Simulation summary

AlIn<sub>2</sub>GaSe<sub>4</sub> in I222 by r2SCAN (remark: doubtful: the cell and its end members may not have kept one structure) → mixing enthalpy with respect to I-42m In<sub>3</sub>GaSe<sub>4</sub> and I-42m Al<sub>3</sub>GaSe<sub>4</sub> 97.92 meV per atom